DFT results

compound & space group & functional & result \\
\hline
LaYAg4 & Cmmm & r2SCAN & ε_2^inter(0.5 eV) 23; ε_2^inter(0.75 eV) 19; ε_2^inter(1 eV) 22; ε_2^inter(1.25 eV) 23; ε_2^inter(1.5 eV) 22; ε_2^inter(2 eV) 20 \\
CaBi & P4/mmm & r2SCAN+rVV10 & ε_2^inter(3 eV) 6.9; ε_2^inter(5 eV) 7.1 \\
LaMgPt4Ga2 & R-3m & r2SCAN & ε_2^inter(3 eV) 8.4; ε_2^inter(5 eV) 6.6 \\
Ta3NbRu & C2/m & r2SCAN & ε_2^inter(0.5 eV) 116; ε_2^inter(0.75 eV) 69; ε_2^inter(1 eV) 51; ε_2^inter(1.25 eV) 45; ε_2^inter(1.5 eV) 39; ε_2^inter(2 eV) 28 \\
Ca2Pd6Bi & C2/m & r2SCAN & ε_2^inter(3 eV) 9.5; ε_2^inter(5 eV) 5.4 \\
Zn2In & Fd-3m & r2SCAN & ε_2^inter(0.5 eV) 172; ε_2^inter(0.75 eV) 139; ε_2^inter(1 eV) 47; ε_2^inter(1.25 eV) 28; ε_2^inter(1.5 eV) 17; ε_2^inter(2 eV) 6.7 \\
CaMgRh & Imma & r2SCAN & ε_2^inter(0.5 eV) 54; ε_2^inter(0.75 eV) 27; ε_2^inter(1 eV) 18; ε_2^inter(1.25 eV) 20; ε_2^inter(1.5 eV) 24; ε_2^inter(2 eV) 14 \\
NiCu5Au4 & P4/mmm & r2SCAN & ε_2^inter(3 eV) 7.4; ε_2^inter(5 eV) 5.0 \\